Computed values

| crystal | symmetry | case | functional | remark | transition level ε(-/2-) measured from the VBM [eV] | transition level ε(-/2-) measured down from the CBM [eV] |
|---|---|---|---|---|---|---|
| Na2LuMoO4(PO4) | Ibca | Na on Lu's site | HSE06 | further charges may be stable | 1.28 | 4.43 |